DFT results

Task: estimate the HSE06+D3 result for a two-dimensional structure of IO2Ta (Cmcm) (1L).
Answer: VBM depth below vacuum 6.14 eV

Task: estimate the HSE result for the neutral point defect Pt(Cu) in BaCuPt (P-6m2) (relative to the pure elements, supercell of 24 atoms) (remark: doubtful: it includes the strain energy of another functional's geometry).
Answer: defect formation enthalpy ΔH_f -0.69 eV

Task: estimate the GGA-PBEsol result for a (110)-oriented surface of CuPt5 (P4/mmm) (5.8-Å-thick slab).
Answer: workfunction 5.66 eV

Task: estimate the r²SCAN result for GeRhZr4 (I422).
Answer: density of states within about 0.2 eV of the Fermi energy 0.919 states/eV per atom

Task: estimate the PET-OMat-S+D3(BJ) (machine-learned potential) result for the point defect Rh(Mg) in γ-magnesium orthosilicate (1 in every 8 substituted).
Answer: substitutional energy 5.88 eV

Task: estimate the vdW-DF-cx result for a (10-10)-oriented surface of IrLa6Sn2 (P-62m) (14.7-Å-thick slab) (remark: doubtful: it includes the strain energy of another functional's geometry).
Answer: specific surface energy 1.11 J/m2

Q: What does HSE give for the point defect Zn(Cu) in Cu3KNa2P2 (R-3m) (1 in every 12 substituted)?
A: The theoretical largest gap near E_F is 1.144 eV and the theoretical electronic gap between occupied and empty levels is 0.000 eV.

Task: estimate the MS1 result for Mg substituting for Au in Ni2AuSn4 (R-3m) (1 in 4).
Answer: density of states within about 0.4 eV of the Fermi energy 0.363 states/eV per atom